| compound | symmetry | case | method | remark | result |
|---|---|---|---|---|---|
| monoclinic ZrO2, space group P21/c, with La on 6.25% and Mo on 3.12% of cation sites | - | zero external stress, random alloy modelled by one Zr29La2MoO64 SQS | HSE06 on r2SCAN+rVV10 geometries | not checked against measurements | shift of the highest occupied level from its position in the polar Pca2_1 phase, using anion alignment -0.02 eV; CBO with respect to the polar Pca21 phase, aligned at the anions -0.04 eV |
| Al | Fm-3m | Na_Al | r2SCAN meta-GGA | - | Na magnetic moment 0 μ_B; Ω_rel 9.5 Å³; d_min(Na-Al) 2.89 Å |
| α-Al2O3 | R-3c | Zn_Al, total spin moment of 2 μB in the +1 charge state and 1 μB in the 0 charge state | HISS | such barriers missed their lab check, and real ones can be far lower | Marcus activation energy for hole capture by the defect in charge state 0 0.02 eV |
| amorphous mixed oxide of indium, gallium and zinc in the atomic proportions 1:1:4 | - | O atom (neighbours Zn at 1.93 Å (which has 3 O), Zn at 1.96 Å (4 O), Zn at 1.97 Å (4 O), Zn at 2.13 Å (5 O); 2.8 Å from the defect) at an O vacancy holding two H (charge 0; as two H on metals; the missing O was bonded to 1 In, 1 Ga and 2 Zn; nearest metals Ga at 1.8 Å, Zn at 2.1 Å, In at 2.4 Å, Zn at 2.6 Å and Ga at 3.3 Å) | LAK ΔSCF on r2SCAN geometries | not checked against measurements; a learned potential made the glass | oxygen 1s core-level binding energy minus its mean value in the film without defects -0.04 eV |